Computed values

Compound	System	Method	Remark	¹¹⁵In quadrupole coupling C_Q (eQV_zz/h) [MHz]
amorphous InGaZnO4	In atom (bonded to 5 O; 3.89 Å from the defect) at an O vacancy holding one H (charge +1; as H on metal; the missing O was bonded to 1 In, 1 Ga and 1 Zn; nearest metals Zn at 1.9 Å, Ga at 2.0 Å, In at 2.2 Å, Ga at 2.6 Å and Ga at 2.9 Å)	LAK on r2SCAN geometries	such values missed their lab check, which had only other elements; a learned potential made the glass	303